{"formula": "Al2Cu2S3Se", "sg": "C2", "xc": "PET-OMat-S (machine-learned potential)", "isotropic shear modulus μ (Hill approximation) [GPa]": 33.62, "VRH Young's modulus [GPa]": 88.05}
{"formula": "InBN2", "sg": "I-42d", "xc": "PET-OMAD-S (machine-learned potential)", "isotropic shear modulus μ (Hill approximation) [GPa]": 120.5, "VRH Young's modulus [GPa]": 305.9, "stiffness matrix element C11 [GPa]": 409.2, "stiffness matrix element C12 [GPa]": 132.2, "stiffness matrix element C13 [GPa]": 181.2, "stiffness matrix element C33 [GPa]": 237.9}
{"formula": "Co3MgO4", "sg": "Amm2", "xc": "rigid-ion Morse (force field)", "remark": "not the ground state", "isotropic shear modulus μ (Hill approximation) [GPa]": 20.46, "VRH Young's modulus [GPa]": 57.68}
{"formula": "SnZrBa2O6", "sg": "P4/mmm", "xc": "rigid-ion Morse (force field)", "isotropic shear modulus μ (Hill approximation) [GPa]": 99.12, "VRH Young's modulus [GPa]": 248.3, "stiffness matrix element C11 [GPa]": 325.1, "stiffness matrix element C12 [GPa]": 88.83, "stiffness matrix element C13 [GPa]": 90.39, "stiffness matrix element C33 [GPa]": 315.1}
{"formula": "Al7Rh3TaW", "sg": "P312", "xc": "PET-OMAD-S (machine-learned potential)", "isotropic shear modulus μ (Hill approximation) [GPa]": 66.93, "VRH Young's modulus [GPa]": 176.1, "stiffness matrix element C11 [GPa]": 253.4, "stiffness matrix element C12 [GPa]": 132.8, "stiffness matrix element C13 [GPa]": 92.87, "stiffness matrix element C33 [GPa]": 287.3}
{"formula": "ordered In0.25Ga0.75As", "sg": "P-4m2", "xc": "PET-OMat-S+D3(BJ) (machine-learned potential)", "isotropic shear modulus μ (Hill approximation) [GPa]": 32.79, "VRH Young's modulus [GPa]": 83.90, "stiffness matrix element C11 [GPa]": 112.8, "stiffness matrix element C12 [GPa]": 27.35, "stiffness matrix element C13 [GPa]": 49.11, "stiffness matrix element C33 [GPa]": 93.83}
{"formula": "ordered W0.5Mo0.5O2", "sg": "P-3m1", "xc": "PET-MAD-S 1.6+D3(BJ) (machine-learned potential)", "isotropic shear modulus μ (Hill approximation) [GPa]": 59.22, "VRH Young's modulus [GPa]": 145.6, "stiffness matrix element C11 [GPa]": 483.6, "stiffness matrix element C12 [GPa]": 124.7, "stiffness matrix element C13 [GPa]": 1.54, "stiffness matrix element C33 [GPa]": 43.81}
{"formula": "wurtzite aluminum nitride", "sg": "P63mc", "xc": "DFT (PBEsol)", "isotropic shear modulus μ (Hill approximation) [GPa]": 119.2, "VRH Young's modulus [GPa]": 298.9, "stiffness matrix element C11 [GPa]": 379.7, "stiffness matrix element C12 [GPa]": 137.2, "stiffness matrix element C13 [GPa]": 107.3, "experiment": "shear modulus 131 GPa (ceramic, average over several tests, plate impact tests), Young's modulus 330 GPa (hexagonal), C11 410 GPa, C12 140 GPa, C13 100 GPa (wurtzite, 300 K)"}
{"formula": "Bi2AgLiO6", "sg": "R32", "xc": "MACE-MPA-0 (machine-learned potential)", "isotropic shear modulus μ (Hill approximation) [GPa]": 33.21, "VRH Young's modulus [GPa]": 89.06, "stiffness matrix element C11 [GPa]": 159.5, "stiffness matrix element C12 [GPa]": 99.43, "stiffness matrix element C13 [GPa]": 64.77, "stiffness matrix element C33 [GPa]": 103.5}
{"formula": "ZrAl2BaO6", "sg": "P4/mmm", "xc": "MACE-MPA-0 (machine-learned potential)", "isotropic shear modulus μ (Hill approximation) [GPa]": 109.6, "VRH Young's modulus [GPa]": 272.2, "stiffness matrix element C11 [GPa]": 286.4, "stiffness matrix element C12 [GPa]": 153.7, "stiffness matrix element C13 [GPa]": 100.5, "stiffness matrix element C33 [GPa]": 298.6}
{"formula": "ZrSn3S8", "sg": "R-3m", "xc": "MACE-MPA-0 (machine-learned potential)", "isotropic shear modulus μ (Hill approximation) [GPa]": 22.47, "VRH Young's modulus [GPa]": 56.05, "stiffness matrix element C11 [GPa]": 72.91, "stiffness matrix element C12 [GPa]": 22.79, "stiffness matrix element C13 [GPa]": 16.13, "stiffness matrix element C33 [GPa]": 76.38}
{"formula": "ZnMgGe2O6", "sg": "R3", "xc": "rigid-ion Morse (force field)", "isotropic shear modulus μ (Hill approximation) [GPa]": 89.69, "VRH Young's modulus [GPa]": 232.4, "stiffness matrix element C11 [GPa]": 383.4, "stiffness matrix element C12 [GPa]": 147.9, "stiffness matrix element C13 [GPa]": 88.81, "stiffness matrix element C33 [GPa]": 309.1}
{"formula": "Cs3Bi", "sg": "Fm-3m", "case": "at 2 GPa", "xc": "SevenNet-l3i5 (machine-learned potential)", "isotropic shear modulus μ (Hill approximation) [GPa]": 5.78, "VRH Young's modulus [GPa]": 15.19, "stiffness matrix element C11 [GPa]": 15.45, "stiffness matrix element C12 [GPa]": 12.77, "stiffness matrix element C44 [GPa]": 13.51, "VRH Poisson's ratio": 0.315}
{"formula": "Ir4InCuO8", "sg": "F-43m", "xc": "MACE-MPA-0 (machine-learned potential)", "isotropic shear modulus μ (Hill approximation) [GPa]": 12.33, "VRH Young's modulus [GPa]": 35.87, "stiffness matrix element C11 [GPa]": 154.2, "stiffness matrix element C12 [GPa]": 122.8, "stiffness matrix element C44 [GPa]": 10.48, "VRH Poisson's ratio": 0.455}
{"formula": "CuZnO2", "sg": "P3m1", "xc": "MACE-MPA-0 (machine-learned potential)", "isotropic shear modulus μ (Hill approximation) [GPa]": 23.14, "VRH Young's modulus [GPa]": 65.42, "stiffness matrix element C11 [GPa]": 164.3, "stiffness matrix element C12 [GPa]": 123.5, "stiffness matrix element C13 [GPa]": 96.90, "stiffness matrix element C33 [GPa]": 173.0}
{"formula": "Zn2VLa", "sg": "P4/mmm", "xc": "PET-OMat-S (machine-learned potential)", "remark": "not the ground state", "isotropic shear modulus μ (Hill approximation) [GPa]": 21.24, "VRH Young's modulus [GPa]": 56.36, "stiffness matrix element C11 [GPa]": 57.67, "stiffness matrix element C12 [GPa]": 52.02, "stiffness matrix element C13 [GPa]": 45.99, "stiffness matrix element C33 [GPa]": 90.67}
{"formula": "HfMg2GeO6", "sg": "R3", "xc": "DFT (PBE)", "isotropic shear modulus μ (Hill approximation) [GPa]": 79.69, "VRH Young's modulus [GPa]": 204.0, "stiffness matrix element C11 [GPa]": 284.2, "stiffness matrix element C12 [GPa]": 125.4, "stiffness matrix element C13 [GPa]": 82.13}
{"formula": "ordered Zr0.25Ti0.75O2", "sg": "Cmmm", "xc": "rigid-ion Morse (force field)", "isotropic shear modulus μ (Hill approximation) [GPa]": 129.7, "VRH Young's modulus [GPa]": 328.4, "VRH Poisson's ratio": 0.266, "longitudinal acoustic velocity (polycrystalline average) [km/s]": 9.462, "aggregate shear-wave velocity V_S [km/s]": 5.340, "Debye temperature from elastic wave velocities [K]": 794.1}
{"formula": "ε-indium monoselenide", "xc": "PET-OMAD-S+D3(BJ) (machine-learned potential)", "isotropic shear modulus μ (Hill approximation) [GPa]": 17.99, "VRH Young's modulus [GPa]": 46.33, "stiffness matrix element C11 [GPa]": 69.34, "stiffness matrix element C12 [GPa]": 29.33, "stiffness matrix element C13 [GPa]": 19.90, "stiffness matrix element C33 [GPa]": 54.62}
{"formula": "ordered MgS0.5Se0.5", "sg": "P3m1", "xc": "DFT (PBEsol)", "isotropic shear modulus μ (Hill approximation) [GPa]": 16.08, "VRH Young's modulus [GPa]": 43.77, "stiffness matrix element C11 [GPa]": 76.64, "stiffness matrix element C12 [GPa]": 45.06, "stiffness matrix element C13 [GPa]": 39.24}
{"formula": "ordered AlP0.5Sb0.5", "sg": "P-4m2", "xc": "DFT (PBE)", "isotropic shear modulus μ (Hill approximation) [GPa]": 36.16, "VRH Young's modulus [GPa]": 91.05, "stiffness matrix element C11 [GPa]": 118.7, "stiffness matrix element C12 [GPa]": 24.59, "stiffness matrix element C13 [GPa]": 45.76}
{"formula": "KAgH2O2", "sg": "Pma2", "xc": "SevenNet-0 (machine-learned potential)", "isotropic shear modulus μ (Hill approximation) [GPa]": 9.30, "VRH Young's modulus [GPa]": 24.80, "VRH Poisson's ratio": 0.334, "longitudinal acoustic velocity (polycrystalline average) [km/s]": 3.189, "aggregate shear-wave velocity V_S [km/s]": 1.593, "Debye temperature from elastic wave velocities [K]": 222.5}
{"formula": "ordered InAs0.6Sb0.4", "sg": "R3m", "xc": "MACE-MPA-0+D3(BJ) (machine-learned potential)", "isotropic shear modulus μ (Hill approximation) [GPa]": 17.09, "VRH Young's modulus [GPa]": 45.95, "stiffness matrix element C11 [GPa]": 79.64, "stiffness matrix element C12 [GPa]": 37.94, "stiffness matrix element C13 [GPa]": 32.03, "stiffness matrix element C33 [GPa]": 80.41}
{"formula": "TiPbSr2O6", "sg": "P4/mmm", "xc": "DFT (PBEsol)", "isotropic shear modulus μ (Hill approximation) [GPa]": 82.51, "VRH Young's modulus [GPa]": 209.3, "stiffness matrix element C11 [GPa]": 287.9, "stiffness matrix element C12 [GPa]": 84.23, "stiffness matrix element C13 [GPa]": 80.93}
{"formula": "Co5PtFeMn", "sg": "Pmmm", "xc": "SevenNet-0 (machine-learned potential)", "isotropic shear modulus μ (Hill approximation) [GPa]": 46.49, "VRH Young's modulus [GPa]": 127.4}
{"formula": "TaScNO", "sg": "P-6m2", "xc": "MACE-MPA-0 (machine-learned potential)", "isotropic shear modulus μ (Hill approximation) [GPa]": 146.3, "VRH Young's modulus [GPa]": 370.4, "stiffness matrix element C11 [GPa]": 461.4, "stiffness matrix element C12 [GPa]": 156.2, "stiffness matrix element C13 [GPa]": 155.7, "stiffness matrix element C33 [GPa]": 518.5}
{"formula": "ordered GaAs0.25Sb0.75", "sg": "P-43m", "xc": "DFT (PBE)", "isotropic shear modulus μ (Hill approximation) [GPa]": 29.50, "VRH Young's modulus [GPa]": 72.54, "stiffness matrix element C11 [GPa]": 70.41, "stiffness matrix element C12 [GPa]": 31.84, "stiffness matrix element C44 [GPa]": 39.22}
{"formula": "gallium sesquisulfide", "sg": "P-3m1", "xc": "PBE+D3(BJ)", "isotropic shear modulus μ (Hill approximation) [GPa]": 23.13, "VRH Young's modulus [GPa]": 59.36, "stiffness matrix element C11 [GPa]": 149.3, "stiffness matrix element C12 [GPa]": 49.99, "stiffness matrix element C13 [GPa]": 12.89, "stiffness matrix element C33 [GPa]": 44.74}
{"formula": "NiVHf2", "sg": "P4/mmm", "xc": "MACE-MPA-0 (machine-learned potential)", "isotropic shear modulus μ (Hill approximation) [GPa]": 49.02, "VRH Young's modulus [GPa]": 128.8, "stiffness matrix element C11 [GPa]": 190.7, "stiffness matrix element C12 [GPa]": 83.68, "stiffness matrix element C13 [GPa]": 78.45, "stiffness matrix element C33 [GPa]": 176.8}
{"formula": "Hg2SnSe2Te", "sg": "Immm", "xc": "MACE-MPA-0 (machine-learned potential)", "isotropic shear modulus μ (Hill approximation) [GPa]": 13.82, "VRH Young's modulus [GPa]": 37.82, "VRH Poisson's ratio": 0.368, "longitudinal acoustic velocity (polycrystalline average) [km/s]": 2.830, "aggregate shear-wave velocity V_S [km/s]": 1.294, "Debye temperature from elastic wave velocities [K]": 144.7}
{"formula": "Al2GaYN4", "sg": "P2/m", "xc": "SevenNet-l3i5 (machine-learned potential)", "isotropic shear modulus μ (Hill approximation) [GPa]": 100.6, "VRH Young's modulus [GPa]": 260.8, "VRH Poisson's ratio": 0.296, "longitudinal acoustic velocity (polycrystalline average) [km/s]": 8.019, "aggregate shear-wave velocity V_S [km/s]": 4.313, "Debye temperature from elastic wave velocities [K]": 658.7}
{"formula": "B3N2P", "sg": "Imm2", "xc": "PET-OMAD-S (machine-learned potential)", "isotropic shear modulus μ (Hill approximation) [GPa]": 213.9, "VRH Young's modulus [GPa]": 505.6, "VRH Poisson's ratio": 0.182, "Vickers hardness predicted by an empirical model [GPa]": 32.31, "longitudinal acoustic velocity (polycrystalline average) [km/s]": 12.87, "aggregate shear-wave velocity V_S [km/s]": 8.029}